Calculated properties

We ran LDA on KLaZr2O6 [Amm2] (remark: doubtful: it includes the strain energy of another functional's geometry) and found that its ΔH$_{f}$ is -3.6 eV/atom.

We ran PBE+U on trigonal Na$_{3}$O$_{14}$V$_{5}$ [P31m] and found that its ΔH$_{f}$ is -2.3 eV/atom.